a shorted capacitor of polar (Pca21) HfO2 (001) between W(110) electrodes (8 cation planes thick, bcc W strained to fit the film, abrupt single-domain model, polarization counted from cubic fluorite) was studied in RPBE on r2SCAN+rVV10 geometries (remark: not checked against measurements), where its electric field across the film thickness (negative when opposing the polarisation) equals 1.5 MV/cm.
a shorted capacitor of wurtzite AlN (0001) between Ru(0001) electrodes (6 cation planes thick, hcp Ru strained to fit the film, abrupt single-domain model) was studied in PBEsol on r2SCAN+rVV10 geometries (remark: not checked against measurements; the film is so thin that its interfaces distort its middle; sensitive to the k-mesh), where its electric field across the film thickness (negative when opposing the polarisation) equals 1.5 MV/cm.